Task: estimate the r²SCAN+rVV10 result for wurtzite AlN with Ca on 16.7% of the cation sites and Ti on 16.7% of the cation sites ((0001) film at -2% biaxial strain, one quasi-random Al32Ca8Ti8N48 cell) (remark: this method missed its lab check).
Answer: electromechanical coupling kt² 4.0 %

Q: What does DFT-r2SCAN give for a Sb-on-N substitution in beta-silicon nitride (space group P63/m) (3-fold Si-coordinated N site, mean distance 1.74 Å, total magnetic moment 0 μB for q = +4 and 1 μB for q = +3) (remark: it has rearranged away from the named sites; an unsure charge correction; one charge would lose its carrier to a band; such barriers missed their lab check, and real ones can be far lower)?
A: The classical capture barrier from the configuration-coordinate curves (hole capture at charge +3) is 0.55 eV and the Marcus capture barrier (hole capture at charge +3) is 0.54 eV.

Task: estimate the ωB97M-V//ωB97X-D3(BJ) result for the gas-phase dissociation CHF3⁻ (in loosely held pieces) → CF3 + H⁻ (remark: not checked against measurements; the ion is at best metastable).
Answer: dissociation energy at 0 K 2.81 eV

Q: What does PBEsol + Landauer transport give for Mn at the [1-10]-tilt Σ11 (113) symmetric grain boundary in fcc Rh (replacing Rh, 2.78 solute atoms per nm²) (remark: the same calculation in r2SCAN missed its lab check on pure metals' clean boundaries; what a magnetic solute adds depends strongly on the functional; may not be converged)?
A: The specific resistance added to the clean boundary's is 0.068 fΩ m², the specific resistance is 0.269 fΩ m², the mean electron reflection probability is 38.7 % and the Landauer conductance per area is 1.436 ×10¹⁵ S/m².

Q: What does optB88-vdW//rev-vdW-DF2 give for the reaction C2H2* → 2 CH* on Ru/Si-terminated CsCl-type RuSi(110) (remark: the same calculation in rev-vdW-DF2 missed its lab check)?
A: The activation barrier from the adsorbed reactant is 1.21 eV and the energy of the transition state relative to the gas-phase reactant is -0.56 eV.

Q: What does r²SCAN+rVV10 give for Ga,Sc-codoped polar orthorhombic (Pca2_1) Hf0.5Zr0.5O2 with Ga on 3.12% and Sc on 3.12% of the cation sites and compensating vacancies on 1.56% of the O sites (no applied stress, one quasirandom Hf15Zr15GaScO63 supercell, single-domain homogeneous reversal, Pbcm-mediated, O crossing from one side of the cation planes to the other) (remark: not checked against measurements)?
A: The switching barrier is 135.4 meV per formula unit, the energy of the reversed state relative to the start, with the dopants left in place is -0.1 meV per formula unit and the spontaneous polarization (half the charge switched along c) is 68.2 μC/cm².

Task: estimate the r²SCAN+rVV10//rev-vdW-DF2 result for Magnéli phase Ti7O13 (remark: not checked against measurements; has imaginary modes; open d shells are described poorly without a U).
Answer: formation energy -3.36 eV per atom
When Ti7O13 (P-1) is measured, the formation enthalpy is -6178 kJ/mol (298 K).

Task: estimate the r²SCAN+rVV10 result for wurtzite-structure Ga0.75Sc0.25N with 8.33% of its cation sites occupied by Gd (unstressed, disorder represented by a single Ga32Sc12Gd4N48 quasirandom cell) (remark: not checked against measurements).
Answer: electromechanical coupling kt² 11.0 %

Q: What does PBE0-D3(BJ)/SMD//B3LYP-D4 give for the aq. reaction forming Si(OH)3(CH3) plus Si(OH)4 from H2O plus Si(OH)3(CH2Si(OH)3) (in pure water, 1 M undissociated molecules, continuum solvation only) (remark: checked against only a few measurements)?
A: The Gibbs energy of reaction at 25 °C is -86.8 kJ/mol.

Q: What does r²SCAN ΔSCF on r²SCAN+rVV10 geometries give for an F atom (bonded to Si; one of 2 alike) of intact adsorbed SiF4 on bare (0001) surface of α-Al2O3 (adsorbed at an areal density of 0.73/nm²) (remark: not checked against measurements; partly dissociated, with a bond stretched by over 18%; a bond of the surface opens)?
A: The core-level F 1s binding-energy shift (relative to F bonded to Si in gaseous SiF4) is -2.33 eV, the initial-state part of the F 1s shift (relative to F bonded to Si in gaseous SiF4) is -1.13 eV and the final-state (screening) part of the F 1s shift (relative to F bonded to Si in gaseous SiF4) is -1.20 eV.

Q: What does PBEsol ΔSCF on HSE06 geometries give for the mean line of the regular Si atoms inside the amorphous SiO2 in a stack of SiO2/4H-SiC (polar faces, model 2) (remark: one small model of the interface; the frozen core made Si's shifts 12% too large in test molecules; includes this model's interface dipole)?
A: The core-level Si 2p binding-energy shift (relative to the mean line inside the 4H-SiC) is 2.51 eV.

Task: estimate the r²SCAN ΔSCF on r²SCAN+rVV10 geometries result for an F atom (in C2F3O2; bonded to C, and to Zr of the surface) of reacted CF3COOH (split into C2F3O2 (on Zr) and H (on O)) on hydroxyl-covered monoclinic ZrO2(-111) with a bridging OH density of 4.5 × 10¹⁴ cm⁻² (adsorbed at an areal density of 0.75/nm²) (remark: its lab check passed, but had no case like this; other products may be lower).
Answer: core-level F 1s binding energy (from the vacuum level of the adsorbate-free surface, calibrated to one measured line) 693.15 eV